{"formula": "rhombohedral AgCuF6", "sg": "R-3, #148", "xc": "r²SCAN", "E_f [eV/atom]": -1.41}
{"formula": "triclinic Al3GaTe6", "sg": "P1, #1", "xc": "GGA-PBEsol", "E_f [eV/atom]": -0.34}
{"formula": "monoclinic K3La3S3Te2Se", "sg": "Cm, #8", "xc": "HSE", "E_f [eV/atom]": -1.93}
{"formula": "rhombohedral Ga5B3P8", "sg": "R3m, #160", "xc": "GGA-PBEsol", "E_f [eV/atom]": -0.18}
{"formula": "hexagonal diindium trioxide", "sg": "P6_3/mmc, #194", "xc": "HSE", "E_f [eV/atom]": -1.54, "experiment": "In2O3 (Ia-3): formation enthalpy -930.9 kJ/mol (298 K)"}
{"formula": "orthorhombic In4AlAs5", "sg": "Imm2, #44", "xc": "r²SCAN", "E_f [eV/atom]": -0.44}
{"formula": "orthorhombic W5Ag", "sg": "Cmmm, #65", "xc": "LDA", "remark": "doubtful: it includes the strain energy of another functional's geometry", "E_f [eV/atom]": 0.45}
{"formula": "tetragonal MoPdZn2", "sg": "P4/mmm, #123", "xc": "HSE", "E_f [eV/atom]": -0.18}